Simulation summary

Compound & Symmetry & Case & Method & Remark & Surface energy per unit area [J m-2] \\
\hline
(110)-oriented Pd4Ag surface & No. 71 & film thickness 9.0 Å & PET-OMAD-S (machine-learned potential) & - & 1.41 \\
Mn2Rh3Sb & P-3m1 & (10-10) surface, 7.5 Å film & HSE06 hybrid DFT & doubtful: it includes the strain energy of another functional's geometry & 1.91 \\
CsOsNO3 & Pnma & (010) surface, 3.6 Å film & HISS+SOC & doubtful: it includes the strain energy of another functional's geometry & 0.11 \\
(0001)-oriented AgSnCl3 surface & No. 148 & film thickness 12.0 Å & PET-OMat-S (machine-learned potential) & - & 0.01 \\
(100)-oriented NbRuNiAl surface & No. 119 & film thickness 4.0 Å & PET-OMat-S (machine-learned potential) & - & 2.03 \\
(100)-oriented YPdBi2 surface & No. 129 & film thickness 6.9 Å & vdW-DF3-opt2 & doubtful: it includes the strain energy of another functional's geometry & 0.91 \\
(11-20)-oriented CaZnSbH surface & No. 166 & film thickness 8.6 Å & DFT (PBEsol) & - & 0.54 \\
(110)-oriented Pt4NiAg surface & No. 123 & film thickness 3.9 Å & MACE-MPA-0 (machine-learned potential) & - & 1.74 \\
(010)-oriented Rh4NiZn surface & No. 12 & film thickness 3.9 Å & r2SCAN+rVV10 & - & 2.77 \\
(001)-oriented Au2CuSn4 surface & No. 12 & film thickness 11.7 Å & rev-vdW-DF2 & doubtful: it includes the strain energy of another functional's geometry & 0.62 \\
(100)-oriented ZrNiSi surface & No. 44 & film thickness 9.8 Å & DFT (PBEsol) & - & 2.45 \\
(100)-oriented LaRhAsO surface & No. 129 & film thickness 4.1 Å & mBEEF & doubtful: it includes the strain energy of another functional's geometry & 0.94 \\
(001)-oriented CaPd4Ge2 surface & No. 136 & film thickness 7.7 Å & DFT (PBEsol) & - & 1.50 \\
Hf2Ti3CN4 & I4mm & (110) surface, 6.5 Å film & r2SCAN+SOC & doubtful: it includes the strain energy of another functional's geometry & 1.52 \\
(101)-oriented Pt2AgGa2 surface & No. 127 & film thickness 10.5 Å & HISS & doubtful: it includes the strain energy of another functional's geometry & 1.46 \\
(100)-oriented LaRh2SbAs surface & No. 129 & film thickness 4.4 Å & DFT (PBEsol) & - & 1.06 \\